Calculated properties

the gas-phase ion-pair formation e⁻ + Se(NH2)(NEtMe) → Se(NEtMe)⁺ + NH2⁻ + e⁻ was studied in B2GP-PLYP-D3(BJ)//ωB97X-D3(BJ) (remark: not checked against measurements), where its 0 K thermochemical limit for the reaction equals 8.99 eV.